| Formula | Space group | Theory | Refractive index at long wavelengths | Electronic permittivity | Refractive index at 589 nm | Birefringence at long wavelengths | Birefringence at 589 nm | Abbe number |
|---|---|---|---|---|---|---|---|---|
| Li₂SrCaBr₆ | R3 | r²SCAN+rVV10 shifted to the HSE06 gap | 1.78 | 3.19 | 1.82 | 0.011 | 0.012 | 35 |